Calculated properties

## α-cristobalite SiO2(101) with 4.9 Si-CH3 per nm², etch step (*O)3Si(CH3) + H2O(g) → (*O)2Si(CH3)(OH) + *OH (H2O breaking the Si-O back bond), 1.63 nm² cell
r²SCAN+rVV10 results
length of the new Si-O bond in the product: 1.66 Å
length of the new O-H bond in the product: 0.97 Å